Calculated properties

We ran RPBE on rescaled r²SCAN geometries on (100) cleavage through a layer of substitutional Hf on Mo sites in Mo (Im-3m, #229) (1 Hf per 4 primitive in-plane unit cells (planar density 2.52 × 10¹⁴ cm⁻²), electrically neutral cell, fracture plane between layers initially 1.58 Å apart) (remark: not checked against measurements; may be of another magnetic state) and found that its change in the rigid work of separation per Hf atom (from the pure crystal's) is -0.77 eV, its peak traction (in rigid separation, estimated at r2SCAN's peak opening) is 35.3 GPa and its relative change in the peak traction (from the pure crystal's, estimated at r2SCAN's peak opening) is -5.0 %.